First-principles data

| Crystal | Symmetry | Case | Method | Remark | Result |
|---|---|---|---|---|---|
| cubic zirconium carbide ZrC | Fm-3m, cubic | K dissolved, Δμi ≤ 0 and vacancy E_f ≥ 0 as the only bounds on the rich limits, no limits from other compounds | r²SCAN | this method missed its lab check; this route is in doubt | Zr-rich equilibrium activation enthalpy of diffusion via V_Zr, with its most stable site as the zero of energy 7.52 eV; equilibrium activation energy for diffusion by the Zr vacancy mechanism, relative to its most stable site (C-rich limit) 6.38 eV |
| amorphous gallium zinc oxide with an atomic Ga:Zn ratio of 1:1 | - | O atom (bonded to 1 Ga and 2 Zn at 1.86 to 1.96 Å), pristine, quenched model 8 | r²SCAN | such values missed their lab check; a learned potential made the glass | ¹⁷O quadrupole coupling C_Q (eQV_zz/h) 5.15 MHz; EFG asymmetry parameter η 0.28 |
| bare (010) face of beta-Ga2O3 | - | F atom (bonded to Mo; F-Mo 1.81 Å; one of 2 alike) of intact adsorbed MoF6, coverage 0.73 × 10¹⁴ cm⁻² | r2SCAN ΔSCF on r2SCAN+rVV10 geometries | not checked against measurements; the surface is metastable, as it has a lower form; partly dissociated, with a bond stretched by over 18%; at best metastable, as a reacted form is lower; a bond of the surface opens | initial-state component of the F 1s binding energy shift with respect to F bound to Mo in gaseous MoF6 -0.72 eV |
| Ir(111) precovered with 0.25 ML O at fcc hollow sites in a (2×2) arrangement, plus 23.6 adsorbed F per nm² | - | 1.02 nm² surface cell | r2SCAN+rVV10 | a rebuilt layer, which a real surface needn't reach | number of severed backbonds in the slab cell 40 |
| hydroxylated MgO(111), with 13.1 bridging OH per nm² | - | Cl atom (bonded to Si; accepting 2 H bonds from O; Cl-Si 2.39 Å) of intact adsorbed SiH2Cl2, coverage 1.09 per nm² | PBEsol ΔSCF on r2SCAN+rVV10 geometries | not checked against measurements; at best metastable, as a reacted form is lower; a bond of the surface opens | chemical shift ΔEb of the chlorine 2p3/2 binding energy relative to chlorine bonded to silicon in SiH2Cl2 vapour -5.31 eV |
| reaction Rh(acac)(cod)* → Rh(cyclo[CH2CH2CHCHCH2CHCHCH])(acac)* + H* on Rh(211) precovered with 7.9 O per nm² | - | 1.78 nm² cell, acac: acetylacetonate, cod: 1,5-cyclooctadiene | RPBE//rev-vdW-DF2 | the surface itself rearranges; the barrier may be too high, as the path starts above the reactants' lowest state; the reactant is unbound in this method, so this means little | ETS − EIS, with the adsorbed reactant as initial state 1.41 eV |
| ZrCp(NMe2)3 adsorbed on bare bixbyite In2O3(111) | - | intact molecule, surface coverage 0.56 nm^-2 | r2SCAN+rVV10 | - | total Bader charge summed over the adsorbate atoms, net of nuclear charge 0.17 e; vacuum level shift upon adsorption -0.75 eV |
| Si0.5Ge0.5(100)-(2×1), with one Cl on each dimer atom | - | surface Si atom (bonded to Cl, Si and Ge, and to 2 O of the adsorbate; 1.3 Å below the adsorbate-free surface's top heavy atom) beside reacted H2O2 (split into 2 × OH (on Si)), coverage 0.82 per nm² | r2SCAN+rVV10 | one random arrangement of the alloy; other products may be lower | d(Si–Cl) 2.16 Å; r(Si-Si) 2.41 Å; d(Si–Ge) 2.48 Å; smallest r(Si–O) to the adsorbed species 1.66 Å; maximum Si–O bond distance to the adsorbate 2.06 Å |
| CuAu-I ordered In0.5Ga0.5As | P-4m2, tetragonal | V_Ga-Te_As complex, atomically ordered alloy, global-minimum geometry for each charge state q | DD-r2SCAN | not checked against measurements | relaxation volume ΔV_rel of the -1 charge state, Fermi energy at the valence band edge -1.7 Å3; relaxation volume of the defect with charge -1, electron chemical potential at the CBM -17.7 Å3; strain derivative of the defect formation energy, dE_f/dε, for biaxial tension in the (001) plane, q = -1, EF at the VBM 3 meV/%; minimum strain derivative of the defect formation energy over orientations, uniaxial tension along [100] of the tetragonal cell, charge state -1, Fermi level at the VBM -8 meV/%; formation energy change per unit tensile strain under uniaxial stress along [100] (tetragonal axes), highest value over orientations, q = -1, EF at the valence band maximum 11 meV/% |
| free-standing HfO2 slab (parent phase: polar orthorhombic Pca21, orientation: (001), cation layers: 6) | - | polar axis [001], 1×2 slab with 2 OH⁻ added to the positively poled face and 2 H⁺ to the negatively poled face, 1 Hf replaced by Be and 1 O removed per 52 Å² cell, Be in the outermost cation layer of the negatively poled face | one-shot HSE06 on r2SCAN+rVV10 orbitals and geometries | the same calculation in r2SCAN+rVV10 missed its lab check; includes a lasting rearrangement of the host; includes a rearrangement of a face with the dopants in the middle | Be segregation energy relative to the film center, negative when favorable -1.271 eV per Be |
| ordered monolayer of NbOI2-type TaOClI with alternating Cl and I bridges whose metals pair up across Cl | - | energy-minimized from a polar starting model | r2SCAN+rVV10 | this method missed its lab check; it has no polar well | polar displacement of the metals along the metal-oxygen chain axis 0.000 Å |
| chlorinated monoclinic HfO2(-111), with 9.2 Cl per nm² | - | ligand transfer Cl* + Zn(C2H5)2 → C2H5* + ZnCl(C2H5), which hands C2H5 to a top Hf atom (originally bonded to 4 O and 3 Cl), 1.31 nm² cell | r2SCAN+rVV10 | a far lower form of the product probably exists; includes the strain of a crowded layer; the product has a lower form | length of the newly formed C-Hf bond in the product 2.25 Å |
| C dangling bond back-bonded to three C atoms near the SiO2/diamond(111) interface | - | 0.9 Å into the diamond from interface 2, Fermi level at the VBM of diamond, against H2 molecules | HISS | one site in one model; not checked against measurements | ΔEf (q = +1) from the H-terminated site 2.13 eV; ΔEf (q = 0) from the H-terminated site 2.27 eV; ΔEf (q = -1) from the H-terminated site 6.01 eV |
| pristine RuAl(110) | - | ordered monolayer of the carboxylic acid C12H22O2 (R-COOH → RCOO* + ½ H2, R = undec-10-enyl), surface density 3.19 molecules per nm², 2 in each cell | rev-vdW-DF2 | this kind of calculation missed its lab check; r2SCAN+rVV10's magnetism here may be an artefact; such changes were mostly too negative | work function difference (coated minus uncoated) -0.81 eV |
| pre-reaction complex of the gas-phase protolysis HfCl4 + CH3CH(CH3)OH → Hf(CH3CH(CH3)O)Cl3 + HCl | - | spin-zero state | r2SCAN-D4//ωB97X-D3(BJ) | not checked against measurements | enthalpy relative to the separated reactants at 298 K -87.2 kJ/mol |
| INT3 species formed when aqueous OH⁻ cleaves the Si-O bond of the SiO2 cluster model Si(OSiH3)F2-OSiH3 | - | 6 further explicit waters, etchant at 1 mol/L, associative path; at this point: adduct | ωB97M-V/SMD//B3LYP-D4 | - | WBI of the Si–O bond to the leaving group 0.47; IAO atomic charge at the Si centre 1.87 e; IAO atomic charge on the departing O atom -0.96 e |